First-principles data

Task: estimate the RPBE//r²SCAN+rVV10 result for the reaction N-H* + Hf(NMe2)4 → N-Hf(NMe2)3* + HNMe2 (first ligand exchange) on β-phase Si3N4(10-10) with surface group densities of 4.5 nm⁻² (NH2) and 4.5 nm⁻² (NH) (surface supercell of 1.32 nm²) (remark: not checked against measurements).
Answer: E_ads before reaction (negative = bound) 1.06 eV, reaction energy with both reactants and products at infinite separation 0.56 eV, reaction energy ΔE, separated reactants → separated products, at the most favorable site found 0.40 eV, energy of the adsorbed products relative to the separated reactants, before desorption 0.67 eV and desorption energy of the gaseous product -0.11 eV